gaseous C6HF5 (name: pentafluorobenzene) was studied in binary-encounter-Bethe (BEB) theory on G0W0 levels//ωB97X-D3(BJ) (remark: not checked against measurements), where its electron energy E_max at peak ionization cross section equals 101 eV. gaseous GaCl2(NH3) (name: amminedichlorogallium) was studied in binary-encounter-Bethe (BEB) theory on G0W0 levels//ωB97X-D3(BJ) (remark: not checked against measurements), where its electron energy E_max at peak ionization cross section equals 70 eV. gaseous AsHBr (name: bromohydridoarsenic) was studied in binary-encounter-Bethe (BEB) theory on G0W0 levels//ωB97X-D3(BJ) (remark: not checked against measurements), where its electron energy E_max at peak ionization cross section equals 56 eV. gaseous SiCp (name: (cyclopentadienyl)silicon) was studied in binary-encounter-Bethe (BEB) theory on G0W0 levels//ωB97X-D3(BJ) (remark: not checked against measurements), where its electron energy E_max at peak ionization cross section equals 64 eV. Within binary-encounter-Bethe (BEB) theory on G0W0 levels//ωB97X-D3(BJ), gaseous Sn(SH)3 (name: tris(sulfanyl)tin) (remark: not checked against measurements) is found to have an electron energy E_max at peak ionization cross section of 57 eV. gaseous Ge(allyl)Me3 (name: (allyl)trimethylgermane) was studied in binary-encounter-Bethe (BEB) theory on G0W0 levels//ωB97X-D3(BJ) (remark: not checked against measurements), where its electron energy E_max at peak ionization cross section equals 68 eV. gaseous SbH2I (name: dihydridoiodoantimony) was studied in binary-encounter-Bethe (BEB) theory on G0W0 levels//ωB97X-D3(BJ) (remark: not checked against measurements), where its electron energy E_max at peak ionization cross section equals 52 eV. Within binary-encounter-Bethe (BEB) theory on G0W0 levels//ωB97X-D3(BJ), gaseous Sn(SiMe3)Cl3 (name: trichloro(trimethylsilyl)tin) (remark: not checked against measurements) is found to have an electron energy E_max at peak ionization cross section of 66 eV. Within binary-encounter-Bethe (BEB) theory on Hartree-Fock orbitals with an ωB97M-V threshold, gaseous AsH(OiPr)2 (name: diisopropoxyarsine) (remark: not checked against measurements) is found to have an electron energy E_max at peak ionization cross section of 79 eV. gaseous InClBr2 (name: dibromochloroindium) was studied in binary-encounter-Bethe (BEB) theory on G0W0 levels//ωB97X-D3(BJ) (remark: not checked against measurements), where its electron energy E_max at peak ionization cross section equals 66 eV. Within binary-encounter-Bethe (BEB) theory on G0W0 levels//ωB97X-D3(BJ), gaseous AsCl2 (name: arsenic dichloride) (remark: not checked against measurements) is found to have an electron energy E_max at peak ionization cross section of 64 eV. gaseous SbHCl (name: chlorohydridoantimony) was studied in binary-encounter-Bethe (BEB) theory on G0W0 levels//ωB97X-D3(BJ) (remark: not checked against measurements), where its electron energy E_max at peak ionization cross section equals 58 eV. Within binary-encounter-Bethe (BEB) theory on G0W0 levels//ωB97X-D3(BJ), gaseous CF3CH2CF3 (name: 1,1,1,3,3,3-hexafluoropropane) (remark: not checked against measurements) is found to have an electron energy E_max at peak ionization cross section of 115 eV. gaseous Ga(C5Me5)Me (name: methyl(pentamethylcyclopentadienyl)gallium) was studied in binary-encounter-Bethe (BEB) theory on G0W0 levels//ωB97X-D3(BJ) (remark: not checked against measurements), where its electron energy E_max at peak ionization cross section equals 70 eV. gaseous ZnEt2(OMe2) (name: (dimethyl ether)diethylzinc) was studied in binary-encounter-Bethe (BEB) theory on G0W0 levels//ωB97X-D3(BJ) (remark: not checked against measurements), where its electron energy E_max at peak ionization cross section equals 78 eV. gaseous SeCl(SMe) (name: chloro(methanethiolato)selenium) was studied in binary-encounter-Bethe (BEB) theory on G0W0 levels//ωB97X-D3(BJ) (remark: not checked against measurements), where its electron energy E_max at peak ionization cross section equals 64 eV. gaseous GaCp3 (name: tris(cyclopentadienyl)gallium) was studied in binary-encounter-Bethe (BEB) theory on G0W0 levels//ωB97X-D3(BJ) (remark: not checked against measurements), where its electron energy E_max at peak ionization cross section equals 70 eV. gaseous TeMe(SMe) (name: (methanethiolato)(methyl)tellurium) was studied in binary-encounter-Bethe (BEB) theory on G0W0 levels//ωB97X-D3(BJ) (remark: not checked against measurements), where its electron energy E_max at peak ionization cross section equals 60 eV. Within binary-encounter-Bethe (BEB) theory on G0W0 levels//ωB97X-D3(BJ), gaseous SOF2 (name: thionyl fluoride) (remark: not checked against measurements) is found to have an electron energy E_max at peak ionization cross section of 106 eV. gaseous BF3(PMe3) (name: trifluoro(trimethylphosphine)boron) was studied in binary-encounter-Bethe (BEB) theory on G0W0 levels//ωB97X-D3(BJ) (remark: not checked against measurements), where its electron energy E_max at peak ionization cross section equals 88 eV. gaseous SiH2Cl2 (name: dichlorosilane (DCS)) was studied in binary-encounter-Bethe (BEB) theory on G0W0 levels//ωB97X-D3(BJ) (remark: not checked against measurements), where its electron energy E_max at peak ionization cross section equals 67 eV. Within binary-encounter-Bethe (BEB) theory on G0W0 levels//ωB97X-D3(BJ), gaseous SiMeF (name: fluoro(methyl)silicon) (remark: not checked against measurements) is found to have an electron energy E_max at peak ionization cross section of 76 eV. gaseous SnMe3(NSi2H6) (name: (disilylamido)trimethyltin) was studied in binary-encounter-Bethe (BEB) theory on G0W0 levels//ωB97X-D3(BJ) (remark: not checked against measurements), where its electron energy E_max at peak ionization cross section equals 66 eV. Within binary-encounter-Bethe (BEB) theory on G0W0 levels//ωB97X-D3(BJ), gaseous SF5Br (name: bromopentafluorosulfur) (remark: not checked against measurements) is found to have an electron energy E_max at peak ionization cross section of 101 eV. gaseous PH2Br (name: bromophosphine) was studied in binary-encounter-Bethe (BEB) theory on G0W0 levels//ωB97X-D3(BJ) (remark: not checked against measurements), where its electron energy E_max at peak ionization cross section equals 60 eV. gaseous GaMe2(OSiMe3) (name: dimethyl(trimethylsiloxo)gallium) was studied in binary-encounter-Bethe (BEB) theory on G0W0 levels//ωB97X-D3(BJ) (remark: not checked against measurements), where its electron energy E_max at peak ionization cross section equals 74 eV. Within binary-encounter-Bethe (BEB) theory on G0W0 levels//ωB97X-D3(BJ), gaseous BrCN (name: cyanogen bromide) (remark: not checked against measurements) is found to have an electron energy E_max at peak ionization cross section of 76 eV. gaseous AlMe(acac) (name: (acetylacetonato)(methyl)aluminium) was studied in binary-encounter-Bethe (BEB) theory on G0W0 levels//ωB97X-D3(BJ) (remark: not checked against measurements), where its electron energy E_max at peak ionization cross section equals 74 eV. Within binary-encounter-Bethe (BEB) theory on G0W0 levels//ωB97X-D3(BJ), gaseous Ga(tBu)3 (name: tris(tert-butyl)gallium) (remark: not checked against measurements) is found to have an electron energy E_max at peak ionization cross section of 72 eV. gaseous CH2OMe (name: methoxymethyl radical) was studied in binary-encounter-Bethe (BEB) theory on G0W0 levels//ωB97X-D3(BJ) (remark: not checked against measurements), where its electron energy E_max at peak ionization cross section equals 80 eV. Within binary-encounter-Bethe (BEB) theory on G0W0 levels//ωB97X-D3(BJ), gaseous CH2CN (name: cyanomethyl radical) (remark: not checked against measurements) is found to have an electron energy E_max at peak ionization cross section of 80 eV. Within binary-encounter-Bethe (BEB) theory on Hartree-Fock orbitals with an ωB97M-V threshold, gaseous GeCl3(hfac) (name: trichloro(hexafluoroacetylacetonato)germane) (remark: not checked against measurements) is found to have an electron energy E_max at peak ionization cross section of 96 eV.